{"compound": "La3MgC", "space_group": "C2/m", "method": "r2SCAN", "shear modulus [GPa]": 18.8, "tensile modulus [GPa]": 47.9, "Poisson's ratio σ": 0.28, "ρ [g/cm3]": 5.26, "incompressibility K [GPa]": 34.9, "universal elastic anisotropy (A_U)": 1.2}
{"compound": "Al", "space_group": "P-62m", "method": "r2SCAN", "shear modulus [GPa]": 19.5, "tensile modulus [GPa]": 54.4, "Poisson's ratio σ": 0.40, "ρ [g/cm3]": 2.76, "incompressibility K [GPa]": 86.4, "universal elastic anisotropy (A_U)": 1.8, "experiment": "Al (Fm-3m): Poisson's ratio 0.33 (cast), density 2.7 g/cm³ (cast), bulk modulus 72 GPa (298 K); Al (fcc, Fm-3m): shear modulus 25 GPa (298 K), Young's modulus 70 GPa"}
{"compound": "Nb2NiRh3", "space_group": "Cmmm", "method": "r2SCAN", "shear modulus [GPa]": 88.1, "tensile modulus [GPa]": 236, "Poisson's ratio σ": 0.34, "ρ [g/cm3]": 10.6, "incompressibility K [GPa]": 246, "universal elastic anisotropy (A_U)": 0.28}
{"compound": "LaRh4Bi12", "space_group": "Im-3", "method": "r2SCAN+rVV10", "shear modulus [GPa]": 31.7, "tensile modulus [GPa]": 84.1, "Poisson's ratio σ": 0.33, "ρ [g/cm3]": 11, "incompressibility K [GPa]": 81.4, "universal elastic anisotropy (A_U)": 0.64}